DFT results

r2SCAN run on BaCaTi2O6 (P4/mmm), +1.5% biaxial strain in the (110) plane finished: elastic strain energy = 5.918 meV/atom, mean in-plane stress σ∥ (positive = tensile) = 5.424 GPa
SevenNet-0 (machine-learned potential) run on PtPd2 (I4/mmm), -2% uniaxial strain along [100] finished: elastic strain energy = 3.422 meV/atom, uniaxial stress (tension positive) = -3.718 GPa
r2SCAN run on calcium diiodide (Pnnm), -0.8% uniaxial deformation along [010] finished: elastic strain energy = 0.156 meV/atom, uniaxial stress (tension positive) = -0.150 GPa
GFN1-xTB (tight binding) run on Ge3Si (P-3m1), -1% biaxial strain in the (11-20) plane finished: elastic strain energy = 1.952 meV/atom, mean in-plane stress σ∥ (positive = tensile) = -1.284 GPa
PBE+D3 run on Bi4AsTe4I (C2/m), (100) biaxial strain, ε = +1% finished: elastic strain energy = 1.305 meV/atom, mean in-plane stress σ∥ (positive = tensile) = 0.598 GPa
PBE run on ordered W0.5Mo0.5S2, 2D form, biaxial in-plane strain ε = +0.75% finished: elastic strain energy = 1.492 meV/atom, average in-plane stress (tensile positive) = 1.235 N/m
MACE-MPA-0 (machine-learned potential) run on Sr2HfRuO6 (I4/m), +2% biaxial strain in the (100) plane, other dimensions held finished: elastic strain energy = 11.86 meV/atom, mean in-plane stress σ∥ (positive = tensile) = 6.888 GPa
PET-OMat-S (machine-learned potential) run on GaAl6Sb7 (I-4m2), (001) biaxial strain, ε = +0.5% finished: elastic strain energy = 0.359 meV/atom, mean in-plane stress σ∥ (positive = tensile) = 0.379 GPa
GFN1-xTB (tight binding) run on ordered Si0.5Ge0.5 (Pmm2), (001) plane strained biaxially by +3%, remaining dimensions unchanged finished: elastic strain energy = 20.30 meV/atom, mean in-plane stress σ∥ (positive = tensile) = 4.268 GPa
PET-OMat-S (machine-learned potential) run on CoNiCu2 (P4mm), (001) biaxial strain, ε = -1.2% finished: elastic strain energy = 2.002 meV/atom, mean in-plane stress σ∥ (positive = tensile) = -2.448 GPa
GFN1-xTB (tight binding) run on α-trisilicon tetranitride, (0001) biaxial strain, ε = -0.8% finished: elastic strain energy = 1.619 meV/atom, mean in-plane stress σ∥ (positive = tensile) = -2.807 GPa
PBE run on SnGeO4 (Cmmm), +2.25% shear strain between [010] and [001] finished: elastic strain energy = 1.237 meV/atom, shear stress σs = 1.577 GPa
MACE-MPA-0 (machine-learned potential) run on TaNb2WC2 (P3m1), -3% biaxial strain in the (0001) plane, other dimensions held finished: elastic strain energy = 53.62 meV/atom, mean in-plane stress σ∥ (positive = tensile) = -23.27 GPa
r2SCAN run on SnS2 (Fd-3m), +1% uniaxial strain along [110] finished: elastic strain energy = 0.547 meV/atom, uniaxial stress (tension positive) = 0.735 GPa
r2SCAN+D3(BJ) run on KLiSe (P4/nmm), -0.8% uniaxial deformation along [100] finished: elastic strain energy = 0.236 meV/atom, uniaxial stress (tension positive) = -0.400 GPa
rigid-ion Morse (force field) run on hexagonal Gd2O3 (P-3m1), +1% biaxial strain in the (0001) plane finished: elastic strain energy = 1.723 meV/atom, mean in-plane stress σ∥ (positive = tensile) = 1.842 GPa
PET-OMAD-S (machine-learned potential) run on Ga4PN3 (P-43m), (111) biaxial strain, ε = +1% finished: elastic strain energy = 2.547 meV/atom, mean in-plane stress σ∥ (positive = tensile) = 3.006 GPa
SevenNet-0 (machine-learned potential) run on ordered GeS0.5Te0.5 (Cm), -2.4% uniaxial deformation along [100] (remark: doubtful: it relaxed to a cell whose proportions differ from the given one's by over 8%) finished: elastic strain energy = 0.672 meV/atom, uniaxial stress (tension positive) = -0.191 GPa
PBEsol run on GeSi2 (Imm2), (001) biaxial strain, ε = +1.6% finished: elastic strain energy = 4.958 meV/atom, mean in-plane stress σ∥ (positive = tensile) = 2.379 GPa
MACE-MPA-0+D3(BJ) (machine-learned potential) run on alpha-gallium orthophosphate (P3121), +3% shear deformation between [1-100] and [0001] finished: elastic strain energy = 1.400 meV/atom, shear stress σs = 1.156 GPa
MEAM (force field) run on Co5Cu (P-62m), +2.4% uniaxial deformation along [1-100] finished: elastic strain energy = 4.234 meV/atom, uniaxial stress (tension positive) = 4.913 GPa
PET-MAD-S 1.6 (machine-learned potential) run on Ta3W2C5 (R-3m), (0001) biaxial strain, ε = -1.5% finished: elastic strain energy = 6.527 meV/atom, mean in-plane stress σ∥ (positive = tensile) = -6.472 GPa
SevenNet-l3i5 (machine-learned potential) run on Zr6NiTe2 (P-62m), (10-10) plane strained biaxially by -2.4%, remaining dimensions unchanged finished: elastic strain energy = 17.18 meV/atom, mean in-plane stress σ∥ (positive = tensile) = -5.683 GPa
CHGNet 0.3.0 (machine-learned potential) run on TaWTiN3 (Cm), +0.5% uniaxial deformation along [010] finished: elastic strain energy = 0.160 meV/atom, uniaxial stress (tension positive) = 0.977 GPa